First-principles data

Compound  Symmetry  Method  Hill shear modulus [GPa]  Modulus of elasticity (Hill average) [GPa]  Stiffness matrix element C11 [GPa]  Stiffness matrix element C12 [GPa]  Stiffness matrix element C44 [GPa]  Poisson's ratio ν_H in the Hill approximation
CsCl-type LuHg  Pm-3m  PET-OMAD-S (machine-learned potential)  28.50  75.92  100.6  62.76  37.53  0.332